Computed values

Crystal  System  Method  Remark  Result
hydrogen interstitial (H_i) in a-In-Al-Zn-O with In:Al:Zn = 3:1:2  154-atom sample no. 1  HSE06 + transition-state theory with r2SCAN prefactors  a learned potential made the glass; the activation energy is too high, to judge by measurements on In-Ga-Zn oxides  Arrhenius activation energy of the defect diffusivity (q = +1, 100–400 °C) 1.25 eV; log10 of the pre-exponential factor of the diffusion coefficient in cm²/s, q = +1, from 100 to 400 °C -1.4
H_i defect in amorphous In-W oxide, cation ratio In:W = 14:1  156-atom sample no. 4  DD-PBE0 + transition-state theory with r2SCAN prefactors  a learned potential made the glass; the activation energy is too high, to judge by measurements on In-Ga-Zn oxides  Arrhenius activation energy of the defect diffusivity (q = +1, 100–400 °C) 1.01 eV; log10 of the pre-exponential factor of the diffusion coefficient in cm²/s, q = +1, from 100 to 400 °C -2.5
an O vacancy in amorphous In-Ga oxide (In:Ga = 1:1)  180-atom sample no. 2  HISS + transition-state theory with r2SCAN prefactors  a learned potential made the glass; not checked against measurements; corrected for the glass's own relaxation  Arrhenius activation energy of the defect diffusivity (q = +2, 100–400 °C) 1.62 eV; log10 of the pre-exponential factor of the diffusion coefficient in cm²/s, q = +2, from 100 to 400 °C 0.3
H_i defect in amorphous Sn-Zn oxide, cation ratio Sn:Zn = 1:1  155-atom sample no. 5  r2SCAN + transition-state theory  a learned potential made the glass; the activation energy is too high, to judge by measurements on In-Ga-Zn oxides  Arrhenius activation energy of the defect diffusivity (q = +1, 100–400 °C) 1.16 eV; log10 of the pre-exponential factor of the diffusion coefficient in cm²/s, q = +1, from 100 to 400 °C -1.7